Calculated properties

Crystal & Functional & Remark & Activation barrier from the separately adsorbed reactants [eV] \\
\hline
surface reaction CCH$_{2}$CH$_{2}$C* + O* ⟶ CCH$_{2}$CHC* + OH* on the Ru(0001) slab & RPBE//rev-vdW-DF2 & - & 1.66 \\
H$_{2}$* + Cl* → HCl* + H* step on the Al/Rh-terminated (110) facet of RhAl & rev-vdW-DF2 & this method missed its lab check & 1.32 \\
the reaction Al(CH3)* + H* → Al* + CH4* on Al-terminated θ-CuAl2(001) & r2SCAN+rVV10//rev-vdW-DF2 & the same calculation in rev-vdW-DF2 missed its lab check; a lower minimum lies just before the saddle & 1.56 \\
reaction RuF5* + Si* → RuF4* + SiF* on Ru/Si-terminated CsCl-type RuSi(110) & optB88-vdW//rev-vdW-DF2 & the same calculation in rev-vdW-DF2 missed its lab check; the barrier may be too low, as DFT didn't follow the whole path & 0.88 \\